| Formula | Space group | Functional | Total magnetic moment per atom [Bohr magnetons per atom] |
|---|---|---|---|
| LiMnNp2O8 | Cmmm | r2SCAN+U | 0.0 |
| Mn(IO3)2 | P21 | DFT-r2SCAN | 0.0 |